Simulation summary

* dissociative ionization of gas-phase SnH3I by electron impact to give SnH3⁺ + I + 2e⁻: ωB97M-V//ωB97X-D3(BJ) (remark: not checked against measurements) 0 K thermochemical threshold energy 10.25 eV
* N2H4* on Ru(0001) at an EtCp precoverage of 1.9 nm⁻², A = 1.59 nm²: optB88-vdW//rev-vdW-DF2 (remark: the same calculation in rev-vdW-DF2 missed its lab check on clean surfaces) surface binding energy of the adsorbate, E_b (negative if bound) -1.07 eV
* molybdenum in Im-3m, No. 229, (5 5 -2) surface plane, miscut from (110), without reconstruction: RPBE on rescaled PBEsol geometries (remark: not checked against measurements) WF 4.0 eV
* coherently strained In0.5Ga0.5As on InP(001), As atom (bonded to 1 Ga at 2.48 Å and 3 In at 2.62 to 2.63 Å; 0.8 Å into the In0.5Ga0.5As from the interface) in a stack: PBEsol ΔSCF on HSE06 geometries (remark: atoms' shifts narrowly missed their lab check; one small model of the interface; the alloy is an ordered stand-in) As 3d BE shift (reference: mean peak position inside the In0.5Ga0.5As) -0.04 eV, initial-state component of the arsenic 3d chemical shift from the mean peak position inside the In0.5Ga0.5As -0.05 eV, final-state part of the As 3d CLS (vs. In0.5Ga0.5As interior mean) 0.01 eV
* TiSi2O6 with an amorphous structure, reaction Ti-O + H2O → Ti-OH + H-O of one molecule with one Ti-O bond, one scissile bond of 1.75 Å selected for a low-lying transition state, with 4 O around the target Ti and 2 Ti around the leaving O, whose other bond is at 99° to it: transition-state theory on r2SCAN+rVV10 (remark: not checked against measurements; a learned potential made the glass; other bonds change too; the attacked bond doesn't fully break; no tunnelling or back reaction) log10(A/s⁻¹) at 25 °C (ZPE term included in A) 14.4, log10(A/s⁻¹) at 400 °C (ZPE term included in A) 13.5, log10(A/s⁻¹) at 900 °C (ZPE term included in A) 13.2
* quartz (silicon dioxide) in P3221, No. 154, C–B defect pair (C_O–B_Si), charge +1, C1 symmetry, local vibrational mode: the 3rd highest of 4: r2SCAN (remark: its lab check passed, but had no case like this) vibrational frequency in the harmonic approximation 1308 1/cm, harmonic LVM frequency for ¹⁰B instead of ¹¹B at the defect B site 1333 1/cm, vibrational frequency in the harmonic approximation with the defect's C labelled as ¹³C rather than ¹²C 1305 1/cm
* a-InGaO (In:Ga = 1:1), In atom (bonded to 6 O; 2.76 Å from the defect) at interstitial H (charge +1; as a hydroxyl; nearest metals Ga at 2.4 Å, In at 2.7 Å, In at 2.8 Å, Ga at 3.1 Å and Ga at 3.3 Å): r2SCAN (remark: not checked against measurements; a learned potential made the glass; without the cell's charged background, about 0.2 eV higher per unit of positive charge; with the core hole its sign may differ) In 1s BE shift (initial state only) vs. mean In BE of the defect-free film -0.24 eV, In 1s binding energy shift in the initial-state approximation, relative to the same atom without the defect -0.08 eV
* clean Si(001)-2x1, reaction Si4H10(g) → Si2H5* + Si2H5* (dissociative adsorption; the two halves go to facing atoms of two dimer rows) at whichever two nearby dimer atoms give the lowest path (bare Si and bare Si), surface supercell of 2.36 nm²: HSE06-D3(BJ)//r2SCAN+rVV10 (remark: not checked against measurements; a state with two lone dangling bonds may have a lower, spin-polarized form) reaction energy ΔE, separated reactants → product -2.78 eV
* ferroelectric orthorhombic zirconium oxide, Cr interstitial defect (Cr_i): HSE06 (remark: this charge state isn't settled) minimum Cr–O interatomic distance in charge state +6 1.67 Å, minimum Cr–O interatomic distance in charge state +4 1.83 Å, minimum Cr–O interatomic distance in charge state +3 1.91 Å, minimum Cr–O interatomic distance in charge state +2 1.94 Å, minimum Cr–O interatomic distance in charge state +1 1.95 Å, minimum Cr–O interatomic distance in charge state 0 1.94 Å
* amorphous Ga-Zn oxide (Ga:Zn = 1:1), metal atom (of those within 4 Å) whose 1s level changes most at interstitial H (charge +1): r2SCAN (remark: such values missed their lab check; a learned potential made the glass; some sites include a lasting rearrangement of the glass) mean absolute ⁷¹Ga NQCC (C_Q) across 5 sites where that atom is Ga 15.7 MHz, magnitude of the weakest ⁷¹Ga NMR quadrupolar coupling C_Q among 5 such Ga sites 4.7 MHz, highest gallium-71 quadrupolar coupling magnitude C_Q across 5 sites where the atom is gallium 24.7 MHz, 1σ width of the distribution of ⁷¹Ga quadrupolar coupling magnitudes C_Q over 5 sites where that atom is gallium 7.7 MHz
* pristine Cu(111), ordered monolayer of the phosphonic acid C6H2F5O3P (R-PO(OH)2 → RPO3H* + ½ H2, R = pentafluorophenyl), grafting density 2.6 molecules/nm², 1 per simulation cell: r2SCAN+rVV10 on rev-vdW-DF2 geometries (remark: this kind of calculation missed its lab check; such changes were mostly too negative) change in work function after coating (Δφ) -0.21 eV
* freestanding corundum-type Al2O3 (α phase, R-3c) nanosheet with (0001) faces and a thickness of 8 cation layers, top and bottom surfaces each with 1 HCl added per 20 Å², Miller indices of the 4.8 × 4.8 × 13.0 Å cell: PBEsol on r2SCAN+rVV10 geometries (remark: not checked against measurements; sensitive to the arrangement of H) absolute vacuum-level difference between the two surfaces 0.00 eV